r²SCAN-D4//ωB97X-D3(BJ) gives the gas-phase dissociative electron attachment e⁻ + 1,4-C6H4F2 → C6H3F2 (SMILES Fc1[c]cc(F)cc1) + H⁻ (parent molecule: 1,4-difluorobenzene) (remark: not checked against measurements) a thermochemical threshold at 0 K of 4.01 eV.

CCSD(T)//ωB97X-D3(BJ) gives the RhCl(OH) + Cl⁻ channel of DEA to gaseous RhCl2(OH) (remark: not checked against measurements; some of this molecule's thresholds have a large triples correction; a ground state's spin is unsure) a thermochemical threshold at 0 K of -1.12 eV.

PBE0-D3(BJ)//ωB97X-D3(BJ) gives electron-impact ion-pair formation from gas-phase W(C2H4)(CO)4 producing W(CO)4⁻ and C2H4⁺ (remark: not checked against measurements) a thermochemical threshold at 0 K of 9.99 eV.

ωB97M-V//ωB97X-D3(BJ) predicts that the gas-phase dissociative electron attachment e⁻ + SbH2(vinyl) → SbH(vinyl) + H⁻ (remark: not checked against measurements) has a thermochemical threshold at 0 K of 1.95 eV.

r²SCAN-D4//ωB97X-D3(BJ) gives the gas-phase dissociative electron attachment e⁻ + MoHCl4 → MoHCl3⁻ + Cl (remark: not checked against measurements) a thermochemical threshold at 0 K of 0.23 eV.

PBE0-D3(BJ)//ωB97X-D3(BJ) gives the gas-phase ion-pair formation e⁻ + MoCp(CO) → Mo(CO)⁺ + Cp⁻ + e⁻ (remark: not checked against measurements; a ground state's spin is unsure) a thermochemical threshold at 0 K of 8.71 eV.

ωB97M-V//ωB97X-D3(BJ) predicts that the BH(OH2) + H⁻ channel of DEA to gaseous BH2(OH2) (remark: not checked against measurements; a structure keeps a stray imaginary mode; the neutral has a lower form) has a thermochemical threshold at 0 K of 2.93 eV.

ωB97M-V//ωB97X-D3(BJ) predicts that the gas-phase dissociative ionization e⁻ + GaMe2(NCO) → GaMe2 + NCO⁺ + 2 e⁻ (remark: not checked against measurements) has a thermochemical threshold at 0 K of 16.33 eV.

PBE0-D3(BJ)//ωB97X-D3(BJ) predicts that the V(OH)3 + O⁻ channel of DEA to gaseous VO(OH)3 (remark: not checked against measurements) has a thermochemical threshold at 0 K of 4.44 eV.

r²SCAN-D4//ωB97X-D3(BJ) predicts that the gas-phase dissociative electron attachment e⁻ + W(iPr)Cl5 → W(iPr)Cl4 + Cl⁻ (remark: not checked against measurements) has a thermochemical threshold at 0 K of -1.41 eV.

r²SCAN-D4//ωB97X-D3(BJ) predicts that the gas-phase dissociative electron attachment e⁻ + SnF2Cl → SnF2⁻ + Cl (remark: not checked against measurements) has a thermochemical threshold at 0 K of 0.62 eV.

r²SCAN-D4//ωB97X-D3(BJ) gives the gas-phase ion-pair formation e⁻ + ReO3F → ReO3⁺ + F⁻ + e⁻ (remark: not checked against measurements) a thermochemical threshold at 0 K of 12.83 eV.